First-principles data

1. Si(OEt)4 adsorbed on Si0.5Ge0.5(100), with OH on each dimer's Si and H on its Ge, on alternate sides of the row, non-dissociative adsorption, θ = 0.82 nm⁻²: r2SCAN+rVV10 (remark: one random arrangement of the alloy) net atoms-in-molecules (Bader) charge on the adsorbate 0.02 e, vacuum energy level shift on adsorption -0.44 eV
2. a-GaZnO (Ga:Zn = 5:1), 13 O atoms (those within 4 Å of the defect) at interstitial H (charge -1; as H on metal; nearest metals Ga at 1.7 Å, Ga at 1.8 Å, Ga at 2.8 Å, Ga at 3.0 Å and Ga at 3.6 Å): DFT-r2SCAN (remark: not checked against measurements; a learned potential made the glass; usually not the lowest form at this charge; includes a lasting rearrangement of the glass; without the cell's charged background, about 0.2 eV higher per unit of positive charge) mean initial-state ΔEB(O 1s) relative to the same atoms with no defect -0.16 eV